With r2SCAN, we obtain for tetragonal Sn3Ga5Ba2 (P-4m2) a Fermi-level density of states g(EF) in the presence of SOC of 0.29 per eV per atom.
With r2SCAN, we obtain for tetragonal Zn9Cu2Ba (I41/amd) a magnitude of the Cu quadrupole coupling constant of 12.7 MHz and a highest NQR transition frequency for Cu of 6.57 MHz.